First-principles data

We ran rev-vdW-DF2 on atomic H adsorbed on Rh(111) precovered with 4.0 CO per nm² (1.01 nm² cell) (remark: this method missed its lab check on clean surfaces) and found that its ΔEf (vs. H2(g)) is -0.50 eV and its change in adsorption energy relative to the clean surface (positive = weaker binding) is 0.02 eV. We ran HISS on C_i near the SiO2/4H-SiC interface, polar (0001) and (000-1) faces (1.0 Å into the amorphous SiO2 from interface 1, the Si face, (0001), of 4H-SiC against SiO2, bonded to 1 H + 1 O + 1 Si at charge +2, bonded to 1 O + 3 Si at charge -2, Fermi level at the VBM of 4H-SiC, against graphite) (remark: one site in one model; the defect moves or rebonds away from this site; not checked against measurements) and found that its formation energy of the +2 charge state is 2.12 eV, its formation energy of the +1 charge state is 2.98 eV and its formation energy of the 0 charge state is 3.17 eV.